Computed values

hexagonal GaTi4C2P (P-6m2) by r2SCAN meta-GGA → nearest-neighbour bond length d(Ti–C) 2.12 Å, nearest-neighbour bond length d(Ti–P) 2.50 Å, nearest-neighbour bond length d(Ti–Ga) 2.82 Å
orthorhombic ZnNiCoO9P2 (Pnma) by r²SCAN+U → nearest-neighbour bond length d(P–O) 1.49 Å, nearest-neighbour bond length d(Co–O) 1.69 Å, nearest-neighbour bond length d(Zn–O) 1.98 Å, nearest-neighbour bond length d(Ni–O) 1.99 Å
monoclinic scandium hafnium nitride ScHf6N (C2/c) by r2SCAN meta-GGA → nearest-neighbour bond length d(Hf–N) 2.23 Å, nearest-neighbour bond length d(Sc–Hf) 3.14 Å
monoclinic VP4O12 (P2_1) by r²SCAN+U → nearest-neighbour bond length d(P–O) 1.45 Å, nearest-neighbour bond length d(V–O) 1.83 Å
triclinic manganese silicide Mn13Si2 (P-1) by r2SCAN meta-GGA → minimum Mn–Mn interatomic distance 2.54 Å, nearest-neighbour bond length d(Mn–Si) 2.58 Å
hexagonal Mg4IrPdIn2 intermetallic (P-6m2) by r2SCAN meta-GGA → nearest-neighbour bond length d(Ir–In) 2.67 Å, nearest-neighbour bond length d(Pd–In) 2.67 Å, nearest-neighbour bond length d(Mg–Ir) 2.72 Å, nearest-neighbour bond length d(Mg–Pd) 2.80 Å
cubic Ti2TaNb intermetallic (F-43m) by r2SCAN meta-GGA → nearest-neighbour bond length d(Ti–Nb) 2.84 Å, nearest-neighbour bond length d(Ti–Ta) 2.84 Å
orthorhombic TiMo11 intermetallic (Cmmm) by r2SCAN meta-GGA → minimum Mo–Mo interatomic distance 2.71 Å, nearest-neighbour bond length d(Ti–Mo) 2.73 Å
monoclinic cobalt scandium fluoride CoScF5 (C2/c) by r²SCAN+U → nearest-neighbour bond length d(Co–F) 1.95 Å, nearest-neighbour bond length d(Sc–F) 1.98 Å
tetragonal ScMg4Ag5 intermetallic (P4/mmm) by r2SCAN meta-GGA → nearest-neighbour bond length d(Mg–Ag) 2.86 Å, nearest-neighbour bond length d(Sc–Ag) 2.94 Å
Ni5Te (P-62m) by r2SCAN meta-GGA → minimum Ni–Ni interatomic distance 2.51 Å, nearest-neighbour bond length d(Ni–Te) 2.56 Å
rhombohedral lithium cerium telluride LiCeTe2 (R-3m) by r²SCAN+rVV10 → nearest-neighbour bond length d(Li–Te) 3.09 Å, nearest-neighbour bond length d(Ce–Te) 3.18 Å
rhombohedral bismuth aluminum bromide Bi5Al3Br12 (R-3c) by r²SCAN+rVV10 → nearest-neighbour bond length d(Al–Br) 2.30 Å, minimum Bi–Bi interatomic distance 3.04 Å
Sr6MgAg5 (Immm) by r2SCAN meta-GGA → nearest-neighbour bond length d(Sr–Ag) 3.31 Å, nearest-neighbour bond length d(Sr–Mg) 3.47 Å
cubic Co24Ni5 intermetallic (I-43m) by r2SCAN meta-GGA → minimum Co–Co interatomic distance 2.21 Å, nearest-neighbour bond length d(Co–Ni) 2.47 Å
orthorhombic ScZr7 intermetallic (Immm) by r2SCAN meta-GGA → minimum Zr–Zr interatomic distance 2.97 Å, minimum Sc–Sc interatomic distance 3.17 Å
tetragonal lanthanum cobalt nitride La2CoN2 (I4/mmm) by r2SCAN meta-GGA → nearest-neighbour bond length d(Co–N) 1.82 Å, nearest-neighbour bond length d(La–N) 2.45 Å
tetragonal Sr8As5H (I-4) by r²SCAN+rVV10 → nearest-neighbour bond length d(Sr–As) 3.05 Å, nearest-neighbour bond length d(Sr–H) 3.10 Å
tetragonal LaY4Mg5 intermetallic (P4/mmm) by r2SCAN meta-GGA → nearest-neighbour bond length d(Y–Mg) 3.29 Å, nearest-neighbour bond length d(La–Mg) 3.45 Å
triclinic C13H8AgF3N4O3S2 (P-1) by r²SCAN+rVV10 → nearest-neighbour bond length d(Ag–N) 2.13 Å
monoclinic lithium rhodium tin oxide Li4RhSnO6 (C2) by r2SCAN meta-GGA → nearest-neighbour bond length d(Rh–O) 1.96 Å, nearest-neighbour bond length d(Li–O) 2.02 Å, nearest-neighbour bond length d(Sn–O) 2.06 Å
triclinic AsPS4 (P-1) by r²SCAN+rVV10 → nearest-neighbour bond length d(P–S) 1.98 Å, nearest-neighbour bond length d(As–S) 2.30 Å
Mn6GaGe (P-6m2) by r2SCAN meta-GGA → minimum Mn–Mn interatomic distance 2.68 Å, nearest-neighbour bond length d(Mn–Ga) 2.69 Å, nearest-neighbour bond length d(Mn–Ge) 2.69 Å
NbAu4Zn3 (P4/mmm) by r2SCAN meta-GGA → nearest-neighbour bond length d(Au–Zn) 2.73 Å, nearest-neighbour bond length d(Nb–Au) 2.89 Å
BaCa3S4 (P63/mmc) by r²SCAN+rVV10 → nearest-neighbour bond length d(Ca–S) 2.86 Å, nearest-neighbour bond length d(Ba–S) 3.11 Å
monoclinic barium tin fluoride Ba6Sn2F (P2_1/c) by r2SCAN meta-GGA → nearest-neighbour bond length d(Ba–F) 2.72 Å, nearest-neighbour bond length d(Ba–Sn) 3.53 Å
tetragonal francium tungsten oxide FrW2O6 (I4_1/amd) by r²SCAN+U → nearest-neighbour bond length d(W–O) 1.93 Å, nearest-neighbour bond length d(Fr–O) 3.26 Å
C6H8O5 (P2/c) by r²SCAN+rVV10 → nearest-neighbour bond length d(H–O) 0.98 Å, nearest-neighbour bond length d(C–H) 1.08 Å, nearest-neighbour bond length d(C–O) 1.37 Å
orthorhombic EuTl2Sn intermetallic (Cmcm) by r2SCAN meta-GGA → nearest-neighbour bond length d(Tl–Sn) 3.25 Å, nearest-neighbour bond length d(Eu–Tl) 3.38 Å
tetragonal AmAu4 intermetallic (I4/mmm) by r2SCAN meta-GGA → minimum Au–Au interatomic distance 2.66 Å, nearest-neighbour bond length d(Am–Au) 3.13 Å
monoclinic MoPd6Pt2 intermetallic (C2/m) by r2SCAN meta-GGA → nearest-neighbour bond length d(Pd–Pt) 2.69 Å, nearest-neighbour bond length d(Mo–Pd) 2.72 Å, minimum Pd–Pd interatomic distance 2.74 Å
triclinic Er2(C2O4)(HPO3)2·4H2O (P-1) by r2SCAN meta-GGA → nearest-neighbour bond length d(H–O) 0.97 Å, nearest-neighbour bond length d(C–O) 1.25 Å, nearest-neighbour bond length d(H–P) 1.39 Å, nearest-neighbour bond length d(P–O) 1.52 Å, nearest-neighbour bond length d(Er–O) 2.26 Å